{"formula": "adsorbed SiH₂ on Ir(100)", "xc": "rev-vdW-DF2", "remark": "this method missed its lab check", "energy of formation from SiH₄(g) and H₂(g) [eV]": -1.90}
{"formula": "CH₂OH on chd-precovered Ru(10-15) (1.2 chd/nm²)", "case": "1.69 nm² cell, chd: 1,3-cyclohexadiene", "xc": "r2SCAN+rVV10//rev-vdW-DF2", "remark": "the same calculation in rev-vdW-DF2 missed its lab check on clean surfaces", "E_form (ref. CH₄(g), H₂O(g), H₂(g)) [eV]": 0.71}